First-principles data

1. adsorbate-free Ru(0001), C atom (bonded to F and 2 C, and to Ru of the surface; C-F 1.38 Å, C-C 1.47 to 1.50 Å, C-surface Ru 2.15 Å) of intact adsorbed hexafluorobutadiene, θ = 0.99 nm⁻²: PBEsol ΔSCF on r2SCAN+rVV10 geometries (remark: not checked against measurements) core-level C 1s binding-energy shift (relative to C bonded to 2 C and F in gaseous C4F6, after adding the adsorbate-free surface's work function) -3.26 eV
2. cubic diamond (C), W(C) defect, charge +2, atom: C with 3 C at 1.47 to 1.63 Å and 1 W at 1.82 Å, 1.8 Å from the defect: PBEsol ΔSCF on r2SCAN geometries (remark: such values missed their lab check) C 1s binding energy shift with respect to the pristine bulk 1.11 eV
3. a-SiO2 (4.1 OH/nm²), C atom (in a molecule with no bond to the surface; bonded to 3 H and C; C-C 1.50 Å; one of 2 alike) of intact adsorbed (2,4-dimethylpentadienyl)(ethylcyclopentadienyl)ruthenium, θ = 0.69 nm⁻²: r2SCAN ΔSCF on r2SCAN+rVV10 geometries (remark: not checked against measurements; one small patch, and a learned potential made the glass; the surface is metastable, as it has a lower form) core-level C 1s binding-energy shift (relative to C bonded to 3 H and C in gaseous Ru(EtCp)(dmpd), 1.51 Å from its heavy neighbour) 0.07 eV, initial-state part of the C 1s shift (relative to C bonded to 3 H and C in gaseous Ru(EtCp)(dmpd), 1.51 Å from its heavy neighbour) 0.56 eV, final-state (screening) part of the C 1s shift (relative to C bonded to 3 H and C in gaseous Ru(EtCp)(dmpd), 1.51 Å from its heavy neighbour) -0.49 eV
4. TiN(100) (clean surface), C atom (bonded to 3 H and Si; one of 3 alike) of intact adsorbed SiMe3(NMe2), θ = 0.86 nm⁻²: PBEsol ΔSCF on r2SCAN+rVV10 geometries (remark: not checked against measurements; the hole is probably overscreened in this small cell) C 1s core-level shift vs. C bound to 3 H and Si in gas-phase DMATMS after adding the work function of the adsorbate-free surface -1.30 eV
5. Mo(110)-(2×1) with 0.5 ML of O in threefold hollow sites, C atom (bonded to 2 H, C and Zn) of intact adsorbed ZnEt2, θ = 0.89 nm⁻²: PBEsol ΔSCF on r2SCAN+rVV10 geometries (remark: not checked against measurements; at best metastable, as a reacted form is lower) core-level C 1s binding-energy shift (relative to C bonded to 2 H, C and Zn in gaseous ZnEt2, after adding the adsorbate-free surface's work function) -1.31 eV
6. pristine (0001) facet of α-phase Al2O3, C atom (bonded to 3 H and C) of intact adsorbed EtSH, θ = 0.73 nm⁻²: PBEsol ΔSCF on r2SCAN+rVV10 geometries (remark: not checked against measurements) C 1s core-level shift (CLS) with respect to carbon bonded to 3 H and one C in the free ethanethiol molecule -0.39 eV
7. GaN(10-10) (clean surface), C atom (in C2H6N; bonded to 3 H and N; one of 2 alike) of the adsorbed product of the step SiMe3(NMe2) → SiMe3* + NMe2*, θ = 1.01 nm⁻²: PBEsol ΔSCF on r2SCAN+rVV10 geometries (remark: not checked against measurements; the product may have lower forms) ΔEB(C 1s) relative to C bound to one N and 3 H in gaseous (CH3)3SiN(CH3)2 -1.28 eV
8. monoclinic HfO2(001) hydroxylated to 7.6 bridged OH groups/nm², C atom (in C2H3O2; bonded to 3 H and C) of reacted acetic acid (split into C2H3O2 (on Hf) and H (on O)), θ = 0.95 nm⁻²: HSE06 ΔSCF on r2SCAN+rVV10 geometries (remark: not checked against measurements; other products may be lower) ΔEB(C 1s) relative to C coordinated by 3 H and one C in AcOH gas -1.38 eV